DFT results

We ran DFT-r2SCAN on gallium(II) sulfide (space group No. 58) and found that its quadrupole coupling size (S) is 19.1 MHz and its highest NQR line (S) is 9.61 MHz.
When CaLaFeTiO6 (space group No. 7) is calculated with r2SCAN+U, the quadrupole coupling size (La) is 53.0 MHz, the highest NQR line (La) is 11.0 MHz, the field gradient Vzz (Fe) is 0.45 ×10²¹ V/m², the field gradient's asymmetry (Fe) is 0.90, the field gradient Vzz (Ti) is 0.49 ×10²¹ V/m² and the field gradient's asymmetry (Ti) is 0.85.